compound & space group & system & theory & remark & result \\
\hline
amorphous indium gallium oxide with an atomic In:Ga ratio of 1:5 & - & O atom (bonded to 3 Ga; 3.61 Å from the defect) at an O vacancy holding one H (charge -1; as H on metal; the missing O was bonded to 3 Ga; nearest metals Ga at 1.9 Å, Ga at 2.0 Å, Ga at 2.6 Å, Ga at 3.2 Å and Ga at 3.4 Å) & LAK on r²SCAN geometries & such values missed their lab check; a learned potential made the glass; metals trap two of the electrons, and in HSE06 such forms are almost never as stable as charge +1 & ¹⁷O C_Q 4.11 MHz \\
gaseous RuCl2(NH2)⁻ & - & triplet, anion of: amidodichlororuthenium & r²SCAN-D4//ωB97X-D3(BJ) & the singlet is spin-contaminated, so the true gap is probably about twice this & S–T gap E_singlet − E_triplet (without ZPVE) 0.28 eV \\
gas-phase dissociation tBuNHNH2 → CH3C(CH2)(CH3)NHNH2 + H & - & parent molecule: tert-butylhydrazine & ωB97M-V//ωB97X-D3(BJ) & not checked against measurements & bond strength (BDE, 0 K) 4.32 eV \\
non-crystalline Al₂O₃ layer over a non-crystalline InGaZn₄O₇ underlayer & - & Zn atom (bonded to 3 O at 1.86 to 1.95 Å; 3.1 Å from the defect's centre; 1.6 Å into the amorphous InGaZn4O7 from the interface) at an O vacancy with 2 N in place of 2 O beside it (charge +3; spin moment 1 μB; 1.3 Å into the amorphous Al2O3 from the interface) in a stack & PBEsol ΔSCF on HSE06 geometries & atoms' shifts narrowly missed their lab check; one small model of the interface; the mean of any spin-split line; includes a wider rearrangement of the stack; atoms move off their sites & E_B(Zn 2p, with defect) − E_B(Zn 2p, same atom without defect) 0.90 eV \\
gas-phase reaction MoOBr2 → MoOBr + Br & - & - & ωB97M(2)//PBE0-D3(BJ) & not checked against measurements & ΔH_rxn at 298 K 372.1 kJ mol⁻¹ \\
amorphous HfO₂ surface at a coverage of 6.7 OH per nm² & - & surface O atom (bonded to 3 Hf; 3.9 Å below the adsorbate-free surface's top heavy atom) beside intact adsorbed Sn(NMe2)4, at a coverage of 0.84/nm² & r²SCAN on r²SCAN+rVV10 geometries & one small patch, and a learned potential made the glass; at best metastable, as a reacted form is lower; a bond of the surface opens & ground-state Bader charge of O -1.27 e; final-state Bader charge of O, including the core-hole charge -0.78 e \\
InBr₃⁻ + C₂H₄ channel of dissociative attachment to InBr₃(C₂H₄) in the gas phase & - & - & r²SCAN-D4//ωB97X-D3(BJ) & not checked against measurements & thermochemical onset at 0 K -2.01 eV \\
hcp elemental ruthenium & #194 & interstitial boron, in the lowest-lying minimum on its diffusion path & r²SCAN & the same calculation in PBEsol missed its lab check & lowest principal elastic dipole moment (positive sign: defect expands the lattice) 17.8 eV; median of the three elastic dipole tensor eigenvalues (positive when the crystal tends to expand) 17.8 eV; largest principal value of the elastic dipole tensor (positive for lattice expansion) 19.8 eV \\